Calculated properties

With r²SCAN+rVV10//rev-vdW-DF2, we obtain for the reaction RuCp2* + H* → Ru(Cp)* + CpH* on Ru(0001) precovered with 10.1 H per nm² (1.59 nm² cell) (remark: the same calculation in rev-vdW-DF2 missed its lab check on clean surfaces' barriers; the search may have missed a lower arrangement of the layer; the path may rise further; only an estimate, as no saddle converged) a reaction barrier referenced to the separately adsorbed reactants of 1.95 eV.
With optB88-vdW//rev-vdW-DF2, we obtain for the reaction TiCpCl3* + H* → TiCpCl2* + HCl* on Si-terminated C54-TiSi2(111) (remark: the same calculation in rev-vdW-DF2 missed its lab check; only an estimate, as no saddle converged) a reaction barrier referenced to the separately adsorbed reactants of 1.07 eV.
Calculations on the reaction MoCp2Cl2* + SiH3* → MoCp2Cl* + SiH3Cl* on Mo(110) with rev-vdW-DF2 (remark: this method missed its lab check; the barrier may be far too high, as the path may not begin at the reactant's lowest pose; only an estimate, as no saddle converged) yield a reaction barrier referenced to the separately adsorbed reactants of 1.76 eV.
With optB88-vdW//rev-vdW-DF2, we obtain for the reaction WOF4* + H* → WOF3* + HF* on Si-terminated tetragonal WSi2(112) (remark: the same calculation in rev-vdW-DF2 missed its lab check) a reaction barrier referenced to the separately adsorbed reactants of 1.65 eV.
Calculations on Ir(CH2CHCH2)2* + O* → Ir(CH2CHCH2)(CH2CHCH)* + OH* on Ir(211) with rev-vdW-DF2 (remark: this method missed its lab check) yield a reaction barrier referenced to the separately adsorbed reactants of 1.46 eV.
Calculations on the reaction Ni(tmeda)Cl2* + SiCl3* → Ni(tmeda)Cl* + SiCl4* on Ni-terminated δ-Ni2Si(100) (axes b < a < c) (tmeda: tetramethylethylenediamine) with RPBE//rev-vdW-DF2 (remark: only an estimate, as no saddle converged; further bonds break past the saddle) yield a reaction barrier referenced to the separately adsorbed reactants of 1.07 eV.
With RPBE//rev-vdW-DF2, we obtain for the reaction Rh(CH2CHCH2)* + H* → Rh* + CH3CHCH2* on Rh(111) (remark: the saddle is only one stage's, and another may be higher; DFT didn't follow the whole path) a reaction barrier referenced to the separately adsorbed reactants of 0.99 eV.
Calculations on the reaction AlBr* + H* → Al* + HBr* on Al-terminated γ-TiAl(110) with r²SCAN+rVV10//rev-vdW-DF2 (remark: the same calculation in rev-vdW-DF2 missed its lab check; the energy of spin polarization is rev-vdW-DF2's; only an estimate, as no saddle converged; the slab's lower magnetic state isn't used) yield a reaction barrier referenced to the separately adsorbed reactants of 2.79 eV.
Calculations on the reaction HI* + O* → OH* + I* on Al-terminated Al3Ti(110) with optB88-vdW//rev-vdW-DF2 (remark: the same calculation in rev-vdW-DF2 missed its lab check; the top lies below the separated reactants or products) yield a reaction barrier referenced to the separately adsorbed reactants of -0.01 eV.
Calculations on the reaction Ni(EtCp)* + O* → Ni* + cyclo[C(CH2CH3)(O)CHCHCHCH]* on Ni(111) with optB88-vdW//rev-vdW-DF2 (remark: the same calculation in rev-vdW-DF2 missed its lab check; close to its periodic image, so may depend on the cell's size; DFT didn't follow the whole path) yield a reaction barrier referenced to the separately adsorbed reactants of 2.04 eV.
With r²SCAN+rVV10//rev-vdW-DF2, we obtain for the elementary step IrCl(CO)3* + AlH2* → Ir(CO)3* + AlH2Cl* on Al/Ir-terminated IrAl(110) (remark: the same calculation in rev-vdW-DF2 missed its lab check; a bond is so stretched that an adsorbate may be little more than its pieces; the barrier may be far too high, as the path may not begin at the reactant's lowest pose; only an estimate, as no saddle converged) a reaction barrier referenced to the separately adsorbed reactants of 1.16 eV.
With RPBE//rev-vdW-DF2, we obtain for the reaction of adsorbed MoI4 with adsorbed Si to form adsorbed MoI3 and adsorbed SiI on the Si-terminated (112) surface of MoSi2 in the tetragonal structure (remark: a lower path, on which other bonds change too, may exist) a reaction barrier referenced to the separately adsorbed reactants of 0.94 eV.
Calculations on the reaction Co(acac)2* + H* → Co(acac)* + Hacac* on Si-terminated CoSi2(111) (Hacac: acetylacetone (enol), acac: acetylacetonate) with optB88-vdW//rev-vdW-DF2 (remark: the same calculation in rev-vdW-DF2 missed its lab check; a lower path, on which other bonds change too, may exist; only an estimate, as no saddle converged) yield a reaction barrier referenced to the separately adsorbed reactants of 0.95 eV.
Calculations on the reaction Co(EtCp)* + O* → Co* + cyclo[C(CH2CH3)(O)CHCHCHCH]* on Co(0001) with RPBE//rev-vdW-DF2 (remark: a lower path, on which other bonds change too, may exist) yield a reaction barrier referenced to the separately adsorbed reactants of 2.72 eV.
With optB88-vdW//rev-vdW-DF2, we obtain for CH2CN* + O* → CHCN* + OH* on W(110) (remark: the same calculation in rev-vdW-DF2 missed its lab check) a reaction barrier referenced to the separately adsorbed reactants of 1.70 eV.
With RPBE//rev-vdW-DF2, we obtain for the elementary step ScI3* + AlI2* → AlI3* + ScI2* on Al/Sc-terminated Al3Sc(111) (remark: the barrier may be too low, as DFT didn't follow the whole path; a lower minimum lies just before the saddle; the top lies below the separated reactants or products) a reaction barrier referenced to the separately adsorbed reactants of 0.56 eV.